Calculated properties

## amorphous HfO2 with 6.7 OH/nm², reaction C2H5S* + H2O → EtSH + OH* at a full inhibitor layer of ethanethiol (bound by EtSH + OH* → C2H5S* + H2O; 3.3 per nm²), 1.19 nm² periodic slab model
optB88-vdW//r2SCAN+rVV10 results
remark: r2SCAN+rVV10 missed its lab check on layers' densities and losses; one patch of a glass that a learned potential made; the reference surface relaxed to a lower form
reaction energy (from the separated reactants to the adsorbed products): -0.66 eV
reaction energy (from the separated reactants to the separated products): 0.10 eV
desorption energy of the gaseous product: 0.76 eV

## bare (0001) face of ruthenium, reaction Hf(MeCp)2Me2 → Hf(MeCp)2Me* + Me* (Hf(MeCp)2Me2 = dimethylbis(methylcyclopentadienyl)hafnium), supercell area 1.57 nm², p_gas = 10 Pa
transition-state theory on optB88-vdW//r2SCAN+rVV10 results
remark: r2SCAN+rVV10 missed its lab check on sticking probabilities; a higher saddle may lie on the way; a lower path may exist; the adsorbed molecule has a nearly broken bond; with estimated vibrations
log10 of the rate constant of the reaction from the adsorbed state in s⁻¹ (250 °C): 11.2

## bare TiN(100), reaction ZrCp(NMe2)3 → C11H22N3Zr* + H* (by C-H scission, with the H going to the surface's N; ZrCp(NMe2)3 = (cyclopentadienyl)tris(dimethylamido)zirconium), 1.16 nm² cell
r2SCAN+rVV10 results
remark: crowded by its periodic images
Bader charge of the reacting Ti atom at the transition state: 1.87 e
Bader charge of the reacting N atom at the transition state: -1.72 e
Bader charge of the reacting C atom at the transition state: -0.06 e
Bader charge of the reacting H atom at the transition state: 0.36 e

## bare (111) face of copper, reaction Ru(tmm)(CO)3 → Ru(tmm)(CO)2* + CO* (Ru(tmm)(CO)3 = tricarbonyl(trimethylenemethane)ruthenium) at a full inhibitor layer of benzotriazole (bound by benzotriazole → C6H4N3* + ½ H2; 4.7 per nm²), less one molecule per cell,, supercell area 1.48 nm², p_gas = 10 Pa
transition-state theory on rev-vdW-DF2//r2SCAN+rVV10 results
remark: not checked against measurements; the inhibitors move aside, over an unknown barrier; with estimated vibrations
log10 of the rate constant of the reaction from the adsorbed state in s⁻¹ (250 °C): -10.0